Calculated properties

We ran r2SCAN on neutral antisite Pt on the Pd sublattice in Pt3Pd3GeSi2 (space group #143) (27-atom cell, chemical potentials of the pure elements) and found that its formation enthalpy is 0.26 eV.
When CsKTaBr4I2 (space group #119) is calculated with MS2, the DOS within ~0.4 eV of E_F is 0.768 states/eV per atom.